Computed values

compound & system & method & remark & result \\
\hline
intermediate in the aqueous cleavage of the Ge-Cl bond of Ge(OH)3-Cl by F⁻ & 3 further explicit waters, etchant at 1 mol/L, associative path; at this point: adduct & B3LYP-D4/C-PCM & - & d(Ge–Cl) for the bond to the leaving group 2.405 Å; interatomic distance between Ge and F in the new bond 1.841 Å; ∠(new ligand–central atom–leaving group) 180 degrees \\
yttrium aluminum garnet (Y$_3$Al$_5$O$_{12}$) & N$_{\mathrm{O}}$ defect, with the pure elements as reservoirs & r²SCAN with HSE06 band edges & not checked against measurements & formation energy with the Fermi level at midgap 5.40 eV; equilibrium charge state for a mid-gap Fermi level -1 e \\